{"compound": "δ′-Ti₂N", "method": "RPBE", "E_ads(H) from RPBE [eV]": -0.661}
{"compound": "TbRu₂Ge₂", "space_group": "I4/mmm, tetragonal", "method": "r2SCAN", "ΔE_f [eV atom⁻¹]": -0.72}
{"compound": "Fe₂VSe₃", "space_group": "P2₁/m, monoclinic", "method": "r2SCAN", "mass per unit volume [g/cc]": 5.17, "ΔE vs. competing phases [meV per atom]": 36, "cohesive energy (E_coh) [eV atom⁻¹]": 4.20}
{"compound": "Ba₂Ca₂(PO₄)₂(SeO₃)", "space_group": "P2₁/c, monoclinic", "method": "r2SCAN", "ΔE_f [eV atom⁻¹]": -2.79}
{"compound": "(100)-oriented ZnAl₂O₄ spinel surface", "method": "r2SCAN", "energy change upon H₂O adsorption on a metal or metalloid ion [eV]": -1.47, "energy change upon NH₃ adsorption on a metal or metalloid ion [eV]": -1.54, "cation-site adsorption energy of H₂O relative to that of NH₃ [eV]": 0.07}
{"compound": "(110)-oriented NaLuCl₄ surface", "space_group": "Pbcn, orthorhombic", "method": "r2SCAN", "ionization potential [eV]": 7.93}
{"compound": "Bi6FeNb3O18", "space_group": "P1", "method": "r2SCAN", "B_0 [GPa]": 71}
{"compound": "Al₆Ge₅", "space_group": "R3̄c, rhombohedral", "system": "start: r²SCAN", "method": "GW (G0W0 from r2SCAN)", "theoretical E_gap [eV]": 0.87}
{"compound": "SrS₃", "space_group": "P4̄2₁m, tetragonal", "method": "the study of doping limits (r2SCAN, against HSE06's band edges)", "n-type doping limit below the conduction band minimum [eV]": 1.086, "p-type pinning energy relative to the VBM [eV]": -0.03}
{"compound": "KMgCl3", "space_group": "Pnma", "method": "r2SCAN+rVV10", "B_0 [GPa]": 28}
{"compound": "(100)-oriented NdBi₂TiNbO₉ surface", "space_group": "P2₁, monoclinic", "method": "r2SCAN", "surface energy σ [J m-2]": 0.92}
{"compound": "Co₄GaSe₈", "space_group": "F4̄3m, cubic", "method": "r2SCAN", "ΔE_f [eV atom⁻¹]": -0.38}
{"compound": "(101)-oriented BaSrBi₃ surface", "space_group": "Pnna, orthorhombic", "method": "r2SCAN", "r2SCAN molecular adsorption energy of NH₃ [eV]": -0.82}
{"compound": "La₃₆CrMo₅O₇₂", "space_group": "P1̄, triclinic", "method": "HSE06", "theoretical electronic band gap E_g with SOC included [eV]": 2.19}
{"compound": "SrHfO3", "space_group": "Pnma", "method": "SCAN", "mass per unit volume [g/cc]": 7.73, "measured": "density 7.6 g/cm³ (orthorhombic perovskite)"}
{"compound": "(310)-oriented Y₃Ni₆Ga₂ surface", "space_group": "Im3̄m, cubic", "system": "NM calculation", "method": "r2SCAN", "surface energy σ [J m-2]": 1.65}
{"compound": "(011̄8)-oriented Er₄S₃ surface", "space_group": "R3̄m, rhombohedral", "method": "RPBE", "E_ads(H) from RPBE [eV]": -0.65}
{"compound": "Ti2NbO6", "space_group": "P42/mnm", "method": "r2SCAN", "mass per unit volume [g/cc]": 4.81, "ΔE vs. competing phases [meV per atom]": 11, "cohesive energy (E_coh) [eV atom⁻¹]": 6.79, "density of states at the Fermi energy [per eV per atom]": 0.33}
{"compound": "Zr₅Hg₃", "space_group": "I4/mcm, tetragonal", "method": "r2SCAN", "ΔE_f [eV atom⁻¹]": -0.21}
{"compound": "delafossite CuAlO₂", "space_group": "R3̄m, rhombohedral", "method": "r2SCAN+rVV10", "remark": "no self-trapped carrier was found", "self-trapped hole (STH) binding energy [eV]": 0.00}
{"compound": "PtC₆N₄H₁₂Cl₂", "space_group": "P1̄, triclinic", "method": "r2SCAN+rVV10", "magnetic moment per atom [μB/atom]": 0.00}
{"compound": "Li₂MgSiO₄", "space_group": "Pc, monoclinic", "method": "r2SCAN", "B_0 [GPa]": 91}
{"compound": "Y₁₇CrZr₆O₃₆", "space_group": "P1, triclinic", "method": "r2SCAN", "mass per unit volume [g/cc]": 5.19, "ΔE vs. competing phases [meV per atom]": 107, "cohesive energy (E_coh) [eV atom⁻¹]": 7.14}
{"compound": "LuCoGa", "space_group": "Pnma, orthorhombic", "method": "r2SCAN+rVV10", "maximum local moment m_max [μ_B]": 1.30, "spontaneous magnetization [T]": 0.00, "absolute DOS spin polarization at E_F [%]": 0.00, "energy of the lowest non-ferromagnetic order relative to the ferromagnetic state [meV per magnetic atom]": -66}